DFT results

optB88-vdW//rev-vdW-DF2 run on amidine formation on Ru(10-15) via Me-amd(ad) + H2O(ad) → HMe-amd(ad) + OH(ad), HMe-amd: N,N'-dimethylacetamidine, Me-amd: N,N'-dimethylacetamidinate (remark: the same calculation in rev-vdW-DF2 missed its lab check; no saddle, as the path falls straight to the products) finished: energy of the proposed path's top above the separately adsorbed reactants = 0.37 eV
rev-vdW-DF2 run on the reaction iPr-amd* + HI* → HiPr-amd* + I* on Cu(111), HiPr-amd: N,N'-diisopropylacetamidine, iPr-amd: N,N'-diisopropylacetamidinate (remark: this method missed its lab check; probably too high; no saddle, as the path falls straight to the products; the top lies below the separated reactants or products) finished: energy of the proposed path's top above the separately adsorbed reactants = -0.01 eV
rev-vdW-DF2 run on surface reaction Al(C2H5)3(ads) + TaCl5(ads) → Al(C2H5)3Cl(ads) + TaCl4(ads) on Al-terminated Al3Ta(110) (remark: this method missed its lab check; the program warned about an electronic state; close to its periodic image, so may depend on the cell's size; a lower path, on which other bonds change too, may exist; a much lower path may exist; no saddle was found on the path; further bonds break past the saddle) finished: energy of the proposed path's top above the separately adsorbed reactants = 1.60 eV
r²SCAN+rVV10//rev-vdW-DF2 run on reaction H2O* + I* → HI* + OH* on Si-terminated CoSi2(111) (remark: the same calculation in rev-vdW-DF2 missed its lab check; no saddle, and the path may rise further; the top lies below the separated reactants or products) finished: energy of the proposed path's top above the separately adsorbed reactants = 0.81 eV
RPBE//rev-vdW-DF2 run on step in which adsorbed RhCl(CO)2 and adsorbed H react to give adsorbed Rh(CO)2 and adsorbed HCl on Rh(111) (remark: no saddle, and the path may rise further) finished: energy of the proposed path's top above the separately adsorbed reactants = 1.36 eV
optB88-vdW//rev-vdW-DF2 run on reaction TiCl* + H* → Ti* + HCl* on Si/Ti-terminated C54-TiSi2(131) (axes a < b < c) (remark: the same calculation in rev-vdW-DF2 missed its lab check; freeing the products takes more than this barrier; no saddle, and the path may rise further; a reactant or product has no intact minimum) finished: energy of the proposed path's top above the separately adsorbed reactants = 2.14 eV
optB88-vdW//rev-vdW-DF2 run on reaction H2* + F* → HF* + H* on Ir(111) (remark: the same calculation in rev-vdW-DF2 missed its lab check; a stray imaginary mode, so a lower structure may lie near; no saddle was found on the path) finished: energy of the proposed path's top above the separately adsorbed reactants = 0.00 eV
r²SCAN+rVV10//rev-vdW-DF2 run on step in which adsorbed MoI2 and adsorbed H react to give adsorbed MoI and adsorbed HI on Mo(111) (remark: the same calculation in rev-vdW-DF2 missed its lab check; a much lower path may exist; no saddle was found on the path) finished: energy of the proposed path's top above the separately adsorbed reactants = 3.06 eV
optB88-vdW//rev-vdW-DF2 run on reaction of adsorbed NH3 with adsorbed F to give adsorbed NH2 and HF on silicon-terminated IrSi(011) (lattice constants b < a < c) (remark: the same calculation in rev-vdW-DF2 missed its lab check; no saddle was found on the path; the top lies below the separated reactants or products) finished: energy of the proposed path's top above the separately adsorbed reactants = 1.47 eV
optB88-vdW//rev-vdW-DF2 run on HCl* + O* → OH* + Cl* on Mo3Si (110), Si-terminated surface (remark: the same calculation in rev-vdW-DF2 missed its lab check; no saddle was found on the path; the top lies below the separated reactants or products) finished: energy of the proposed path's top above the separately adsorbed reactants = -0.09 eV
r²SCAN+rVV10//rev-vdW-DF2 run on reaction of adsorbed Ti(CH3)Cl2 with adsorbed AlH3Cl to give adsorbed TiH(CH3)Cl2 and adsorbed AlH2Cl on Al-terminated γ-TiAl(110) (remark: the same calculation in rev-vdW-DF2 missed its lab check; the energy of spin polarization is rev-vdW-DF2's; a bond is so stretched that an adsorbate may be little more than its pieces; no saddle, as the path falls straight to the products; the slab's lower magnetic state isn't used; the top lies below the separated reactants or products) finished: energy of the proposed path's top above the separately adsorbed reactants = -0.04 eV
r²SCAN+rVV10//rev-vdW-DF2 run on elementary step *ZnCl + *H → *Zn + *HCl over W(110) (remark: the same calculation in rev-vdW-DF2 missed its lab check; no saddle was found on the path) finished: energy of the proposed path's top above the separately adsorbed reactants = 2.44 eV